diamond-cubic Ge [Fd-3m], Mn on Ge's site, in its lowest form at each charge by hybrid DFT (HSE06) → change in formation energy at a hydrostatic volume change of -1.5% (charge -1, Fermi level at the valence band top) 44 meV, change in formation energy at a hydrostatic volume change of +1.5% (charge -1, Fermi level at the valence band top) -46 meV, change in formation energy at -2% biaxial strain in the (001) plane in the most favourable orientation (charge -1, Fermi level at the valence band top) -132 meV, change in formation energy at +2% biaxial strain in the (001) plane in the most favourable orientation (charge -1, Fermi level at the valence band top) -392 meV, change in formation energy at +1% strain under uniaxial stress along [110] in the most favourable orientation (charge -1, Fermi level at the valence band top) -92 meV
m-HfO2, substitutional Mg on the Hf site, in its lowest form at each charge by hybrid DFT (HSE06) (remark: not checked against measurements) → change in formation energy at a hydrostatic volume change of -1.5% (charge 0) 2 meV, change in formation energy at a hydrostatic volume change of +1.5% (charge 0) 17 meV, change in formation energy at -2% biaxial strain in the (001) plane (charge 0) -78 meV, change in formation energy at +2% biaxial strain in the (001) plane (charge 0) -12 meV, change in formation energy at -1% strain under uniaxial stress along [100] (charge 0) 30 meV, change in formation energy at +1% strain under uniaxial stress along [100] (charge 0) -28 meV
B2 NiAl, substitutional Ru on the Al site by DFT (PBEsol) (remark: not checked against measurements) → change in formation energy at a hydrostatic volume change of -1.5% 22 meV, change in formation energy at a hydrostatic volume change of +1.5% -19 meV, change in formation energy at -2% biaxial strain in the (001) plane -44 meV, change in formation energy at +2% biaxial strain in the (001) plane -70 meV, change in formation energy at -1% strain under uniaxial stress along [100] -2 meV, change in formation energy at +1% strain under uniaxial stress along [100] -8 meV
monoclinic ZrO2 [P2_1/c, no. 14], substitutional Zn on the Zr site, in its lowest form at each charge by hybrid DFT (HSE06) (remark: not checked against measurements) → change in formation energy at a hydrostatic volume change of -1.5% (charge -2, Fermi level at the valence band top) 45 meV, change in formation energy at a hydrostatic volume change of +1.5% (charge -2, Fermi level at the valence band top) -19 meV, change in formation energy at -2% biaxial strain in the (001) plane (charge -2, Fermi level at the valence band top) 197 meV, change in formation energy at +2% biaxial strain in the (001) plane (charge -2, Fermi level at the valence band top) -144 meV, change in formation energy at -1% strain under uniaxial stress along [100] (charge -2, Fermi level at the valence band top) 77 meV, change in formation energy at +1% strain under uniaxial stress along [100] (charge -2, Fermi level at the valence band top) -77 meV
hafnium zirconium oxide HfZrO4 [Pc, no. 7], substitutional F on the O site, an ordered alloy, in its lowest form at each charge by hybrid DFT (HSE06) (remark: the supercell may bias an open shell's anisotropy; not checked against measurements) → change in formation energy at a hydrostatic volume change of -1.5% (charge 0) 61 meV, change in formation energy at a hydrostatic volume change of +1.5% (charge 0) -57 meV, change in formation energy at +2% biaxial strain in the (001) plane (charge 0) -53 meV, change in formation energy at -1% strain under uniaxial stress along [100] (charge 0) -5 meV, change in formation energy at +1% strain under uniaxial stress along [100] (charge 0) 6 meV
β-Si3N4 [P6_3/m, no. 176], substitutional Hf on the Si site, in its lowest form at each charge by hybrid DFT (HSE06) (remark: the supercell may bias an open shell's anisotropy; not checked against measurements) → change in formation energy at a hydrostatic volume change of -1.5% (charge -1, Fermi level at the valence band top) 332 meV, change in formation energy at a hydrostatic volume change of +1.5% (charge -1, Fermi level at the valence band top) -328 meV, change in formation energy at -2% biaxial strain in the (001) plane (charge -1, Fermi level at the valence band top) 535 meV, change in formation energy at +2% biaxial strain in the (001) plane (charge -1, Fermi level at the valence band top) -544 meV, change in formation energy at -1% strain under uniaxial stress along [100] in the most favourable orientation (charge -1, Fermi level at the valence band top) 22 meV, change in formation energy at +1% strain under uniaxial stress along [100] in the most favourable orientation (charge -1, Fermi level at the valence band top) -169 meV
zinc-blende SiGe [F-43m, no. 216], substitutional Ir on the Si site, an ordered alloy, in its lowest form at each charge by hybrid DFT (HSE06) (remark: not checked against measurements) → change in formation energy at a hydrostatic volume change of -1.5% (charge 0) -3 meV, change in formation energy at a hydrostatic volume change of +1.5% (charge 0) 4 meV, change in formation energy at -2% biaxial strain in the (001) plane in the most favourable orientation (charge 0) -145 meV, change in formation energy at +2% biaxial strain in the (001) plane in the most favourable orientation (charge 0) -77 meV, change in formation energy at -1% strain under uniaxial stress along [110] in the most favourable orientation (charge 0) -27 meV, change in formation energy at +1% strain under uniaxial stress along [110] in the most favourable orientation (charge 0) -59 meV
3C-GaP, H interstitial next to substitutional N on the P site, in its lowest form at each charge by hybrid DFT (HSE06) (remark: not checked against measurements) → change in formation energy at a hydrostatic volume change of -1.5% (charge +1, Fermi level at the valence band top) -42 meV, change in formation energy at a hydrostatic volume change of +1.5% (charge +1, Fermi level at the valence band top) 38 meV, change in formation energy at -2% biaxial strain in the (001) plane in the most favourable orientation (charge +1, Fermi level at the valence band top) -4 meV, change in formation energy at +2% biaxial strain in the (001) plane in the most favourable orientation (charge +1, Fermi level at the valence band top) 176 meV, change in formation energy at -1% strain under uniaxial stress along [110] in the most favourable orientation (charge +1, Fermi level at the valence band top) 7 meV, change in formation energy at +1% strain under uniaxial stress along [110] in the most favourable orientation (charge +1, Fermi level at the valence band top) 6 meV
diamond (C), H interstitial next to a single vacancy, in its lowest form at each charge by hybrid DFT (HSE06) → change in formation energy at a hydrostatic volume change of -1.5% (charge -1, Fermi level at the valence band top) 87 meV, change in formation energy at a hydrostatic volume change of +1.5% (charge -1, Fermi level at the valence band top) -95 meV, change in formation energy at -2% biaxial strain in the (001) plane in the most favourable orientation (charge -1, Fermi level at the valence band top) 6 meV, change in formation energy at +2% biaxial strain in the (001) plane in the most favourable orientation (charge -1, Fermi level at the valence band top) -523 meV, change in formation energy at -1% strain under uniaxial stress along [110] in the most favourable orientation (charge -1, Fermi level at the valence band top) -38 meV, change in formation energy at +1% strain under uniaxial stress along [110] in the most favourable orientation (charge -1, Fermi level at the valence band top) -151 meV
wurtzite AlN [P6_3mc, no. 186], Al monovacancy next to substitutional Mg on the Al site, in its lowest form at each charge by hybrid DFT (HSE06) (remark: the spin is unsure; not checked against measurements) → change in formation energy at a hydrostatic volume change of -1.5% (charge 0) 209 meV, change in formation energy at a hydrostatic volume change of +1.5% (charge 0) -221 meV, change in formation energy at -2% biaxial strain in the (001) plane (charge 0) 426 meV, change in formation energy at +2% biaxial strain in the (001) plane (charge 0) -541 meV, change in formation energy at -1% strain under uniaxial stress along [100] in the most favourable orientation (charge 0) 79 meV, change in formation energy at +1% strain under uniaxial stress along [100] in the most favourable orientation (charge 0) -95 meV
4H-SiC, substitutional O on the C site next to substitutional B on the C site, in its lowest form at each charge by hybrid DFT (HSE06) (remark: not checked against measurements) → change in formation energy at a hydrostatic volume change of -1.5% (charge -1, Fermi level at the valence band top) 163 meV, change in formation energy at a hydrostatic volume change of +1.5% (charge -1, Fermi level at the valence band top) -167 meV, change in formation energy at -2% biaxial strain in the (001) plane (charge -1, Fermi level at the valence band top) 160 meV, change in formation energy at +2% biaxial strain in the (001) plane (charge -1, Fermi level at the valence band top) -448 meV, change in formation energy at -1% strain under uniaxial stress along [100] in the most favourable orientation (charge -1, Fermi level at the valence band top) -170 meV, change in formation energy at +1% strain under uniaxial stress along [100] in the most favourable orientation (charge -1, Fermi level at the valence band top) -182 meV
theta-CuAl2, substitutional Fe on the Al site by DFT (PBEsol) (remark: not checked against measurements) → change in formation energy at a hydrostatic volume change of -1.5% -67 meV, change in formation energy at a hydrostatic volume change of +1.5% 64 meV, change in formation energy at -2% biaxial strain in the (001) plane -56 meV, change in formation energy at +2% biaxial strain in the (001) plane -6 meV, change in formation energy at -1% strain under uniaxial stress along [100] -8 meV, change in formation energy at +1% strain under uniaxial stress along [100] 1 meV
bixbyite In2O3 [Ia-3], Cd on In's site, in its lowest form at each charge by hybrid DFT (HSE06) (remark: not checked against measurements) → change in formation energy at a hydrostatic volume change of -1.5% (charge -1, Fermi level at the valence band top) 69 meV, change in formation energy at a hydrostatic volume change of +1.5% (charge -1, Fermi level at the valence band top) -70 meV, change in formation energy at -2% biaxial strain in the (001) plane in the most favourable orientation (charge -1, Fermi level at the valence band top) 34 meV, change in formation energy at +2% biaxial strain in the (001) plane in the most favourable orientation (charge -1, Fermi level at the valence band top) -141 meV, change in formation energy at -1% strain under uniaxial stress along [110] in the most favourable orientation (charge -1, Fermi level at the valence band top) 0 meV, change in formation energy at +1% strain under uniaxial stress along [110] in the most favourable orientation (charge -1, Fermi level at the valence band top) -26 meV
monoclinic Ga2O3, substitutional Si on the Ga site next to substitutional C on the O site, in its lowest form at each charge by hybrid DFT (HSE06) (remark: the supercell may bias an open shell's anisotropy; not checked against measurements) → change in formation energy at a hydrostatic volume change of -1.5% (charge 0) -2 meV, change in formation energy at a hydrostatic volume change of +1.5% (charge 0) 0 meV, change in formation energy at -2% biaxial strain in the (001) plane (charge 0) 135 meV, change in formation energy at +2% biaxial strain in the (001) plane (charge 0) -135 meV, change in formation energy at -1% strain under uniaxial stress along [100] (charge 0) 8 meV, change in formation energy at +1% strain under uniaxial stress along [100] (charge 0) -7 meV
hexagonal La2O3 [P-3m1], interstitial H next to interstitial O, in its lowest form at each charge by hybrid DFT (HSE06) (remark: not checked against measurements) → change in formation energy at a hydrostatic volume change of -1.5% (charge +1, Fermi level at the valence band top) 230 meV, change in formation energy at a hydrostatic volume change of +1.5% (charge +1, Fermi level at the valence band top) -224 meV, change in formation energy at -2% biaxial strain in the (001) plane (charge +1, Fermi level at the valence band top) 366 meV, change in formation energy at +2% biaxial strain in the (001) plane (charge +1, Fermi level at the valence band top) -288 meV, change in formation energy at -1% strain under uniaxial stress along [100] in the most favourable orientation (charge +1, Fermi level at the valence band top) 31 meV, change in formation energy at +1% strain under uniaxial stress along [100] in the most favourable orientation (charge +1, Fermi level at the valence band top) -33 meV
ε-CoSi, substitutional N on the Si site by DFT (PBEsol) (remark: not checked against measurements) → change in formation energy at a hydrostatic volume change of -1.5% -3 meV, change in formation energy at a hydrostatic volume change of +1.5% -7 meV, change in formation energy at -2% biaxial strain in the (001) plane -65 meV, change in formation energy at -1% strain under uniaxial stress along [100] -8 meV, change in formation energy at +1% strain under uniaxial stress along [100] -7 meV
nickel silicide NiSi2 [Fm-3m, no. 225], substitutional Sc on the Ni site by DFT (PBEsol) (remark: not checked against measurements) → change in formation energy at a hydrostatic volume change of -1.5% 300 meV, change in formation energy at a hydrostatic volume change of +1.5% -293 meV, change in formation energy at -2% biaxial strain in the (001) plane 276 meV, change in formation energy at +2% biaxial strain in the (001) plane -169 meV, change in formation energy at -1% strain under uniaxial stress along [100] 40 meV, change in formation energy at +1% strain under uniaxial stress along [100] -27 meV
magnesium oxide MgO [Fm-3m, no. 225], O monovacancy next to substitutional Li on the Mg site, in its lowest form at each charge by hybrid DFT (HSE06) (remark: not checked against measurements) → change in formation energy at a hydrostatic volume change of -1.5% (charge -1, Fermi level at the valence band top) 34 meV, change in formation energy at a hydrostatic volume change of +1.5% (charge -1, Fermi level at the valence band top) -42 meV, change in formation energy at -2% biaxial strain in the (001) plane in the most favourable orientation (charge -1, Fermi level at the valence band top) -26 meV, change in formation energy at +2% biaxial strain in the (001) plane in the most favourable orientation (charge -1, Fermi level at the valence band top) -138 meV, change in formation energy at -1% strain under uniaxial stress along [110] in the most favourable orientation (charge -1, Fermi level at the valence band top) -20 meV, change in formation energy at +1% strain under uniaxial stress along [110] in the most favourable orientation (charge -1, Fermi level at the valence band top) -66 meV
ZB InP, P monovacancy, in its lowest form at each charge by hybrid DFT (HSE06) → change in formation energy at a hydrostatic volume change of -1.5% (charge +3, Fermi level at the valence band top) 186 meV, change in formation energy at a hydrostatic volume change of +1.5% (charge +3, Fermi level at the valence band top) -187 meV, change in formation energy at -2% biaxial strain in the (001) plane in the most favourable orientation (charge +3, Fermi level at the valence band top) 417 meV, change in formation energy at +2% biaxial strain in the (001) plane in the most favourable orientation (charge +3, Fermi level at the valence band top) 115 meV, change in formation energy at -1% strain under uniaxial stress along [110] in the most favourable orientation (charge +3, Fermi level at the valence band top) 207 meV, change in formation energy at +1% strain under uniaxial stress along [110] in the most favourable orientation (charge +3, Fermi level at the valence band top) 35 meV
bixbyite Y2O3, H interstitial next to substitutional Al on the Y site, in its lowest form at each charge by hybrid DFT (HSE06) (remark: not checked against measurements) → change in formation energy at a hydrostatic volume change of -1.5% (charge +1, Fermi level at the valence band top) -112 meV, change in formation energy at a hydrostatic volume change of +1.5% (charge +1, Fermi level at the valence band top) 94 meV, change in formation energy at -2% biaxial strain in the (001) plane in the most favourable orientation (charge +1, Fermi level at the valence band top) -198 meV, change in formation energy at +2% biaxial strain in the (001) plane in the most favourable orientation (charge +1, Fermi level at the valence band top) 118 meV, change in formation energy at -1% strain under uniaxial stress along [110] in the most favourable orientation (charge +1, Fermi level at the valence band top) -68 meV, change in formation energy at +1% strain under uniaxial stress along [110] in the most favourable orientation (charge +1, Fermi level at the valence band top) -22 meV
L12 Al3Sc [Pm-3m], vacancy of Al by DFT (PBEsol) (remark: not checked against measurements) → change in formation energy at a hydrostatic volume change of -1.5% -14 meV, change in formation energy at a hydrostatic volume change of +1.5% 10 meV, change in formation energy at -2% biaxial strain in the (001) plane in the most favourable orientation -77 meV, change in formation energy at +2% biaxial strain in the (001) plane in the most favourable orientation -5 meV, change in formation energy at -1% strain under uniaxial stress along [100] in the most favourable orientation -13 meV, change in formation energy at +1% strain under uniaxial stress along [100] in the most favourable orientation -7 meV
corundum (Al2O3), substitutional Bi on the Al site, in its lowest form at each charge by hybrid DFT (HSE06) (remark: the supercell may bias an open shell's anisotropy; not checked against measurements) → change in formation energy at a hydrostatic volume change of -1.5% (charge +1, Fermi level at the valence band top) 359 meV, change in formation energy at a hydrostatic volume change of +1.5% (charge +1, Fermi level at the valence band top) -350 meV, change in formation energy at -2% biaxial strain in the (001) plane (charge +1, Fermi level at the valence band top) 979 meV, change in formation energy at +2% biaxial strain in the (001) plane (charge +1, Fermi level at the valence band top) -705 meV, change in formation energy at -1% strain under uniaxial stress along [100] (charge +1, Fermi level at the valence band top) 168 meV, change in formation energy at +1% strain under uniaxial stress along [100] (charge +1, Fermi level at the valence band top) -127 meV
zinc-blende BN, B monovacancy next to substitutional C on the N site, in its lowest form at each charge by hybrid DFT (HSE06) (remark: not checked against measurements) → change in formation energy at a hydrostatic volume change of -1.5% (charge -1, Fermi level at the valence band top) 92 meV, change in formation energy at a hydrostatic volume change of +1.5% (charge -1, Fermi level at the valence band top) -104 meV, change in formation energy at +2% biaxial strain in the (001) plane in the most favourable orientation (charge -1, Fermi level at the valence band top) -530 meV, change in formation energy at -1% strain under uniaxial stress along [110] in the most favourable orientation (charge -1, Fermi level at the valence band top) -69 meV, change in formation energy at +1% strain under uniaxial stress along [110] in the most favourable orientation (charge -1, Fermi level at the valence band top) -192 meV
fluorite-type CoSi2, substitutional Sn on the Co site by DFT (PBEsol) (remark: not checked against measurements) → change in formation energy at a hydrostatic volume change of -1.5% 366 meV, change in formation energy at a hydrostatic volume change of +1.5% -356 meV, change in formation energy at -2% biaxial strain in the (001) plane 362 meV, change in formation energy at +2% biaxial strain in the (001) plane -403 meV, change in formation energy at -1% strain under uniaxial stress along [100] 55 meV, change in formation energy at +1% strain under uniaxial stress along [100] -60 meV